compound & space group & case & experiment & functional & remark & calculated E$_g$ [eV] \\
\hline
cubic MgHfIrGa & F$\bar{4}$3m & - & - & DD-r²SCANH & - & 1.49 \\
ThCr2Si2-type SrCo$_2$Si$_2$ & - & - & - & MS2 & - & 0.00 \\
anatase TiO2 & I41/amd & -0.75% uniaxial strain along [100] & unstrained TiO2 (anatase, I41/amd): band gap 3.2 eV (bulk value) & DD-PBE0 & - & 3.62 \\
orthorhombic SrCaCuGa & Amm2 & - & - & rMS-RPBEl & - & 0.00 \\
hexagonal AgTlTe & P$\bar{6}$m2 & - & - & r2SCAN & doubtful: the gap is so narrow that the bands may be crossed or inverted & 0.03 \\
orthorhombic Mg$_3$ZnO$_4$ & Pmm2 & - & - & DD-RSH-CAM & - & 5.50 \\
Sb3AlN3P & P3m1 & - & - & HSE06 & - & 0.17 \\
monoclinic GaAlBiSb & Cc & +4.5% [001]/[010] shear strain & - & optB88-vdW & - & 0.00 \\